First-principles data

Q: What does r²SCAN molecular dynamics give for the recoil ejection of Br from the surface of aminated monoclinic HfO2(001), with 3.8 bridging NH2 and 3.8 bridging OH per nm², then modified (NH2 replaced by Br: 2.8 per nm²) (PKA: Br with 2 Br–Hf bonds to the surface, depth from topmost atom: 0.15 Å, direction: outward normal, cell: 1.06 nm², temperature: 0 K) (remark: not checked against measurements; it probably comes clear as an ion, and the cost of making it neutral is counted)?
A: The recoil energy threshold is 5.90 eV and the ratio of the threshold recoil energy Tth to the fixed-atom removal energy E_rem is 1.20.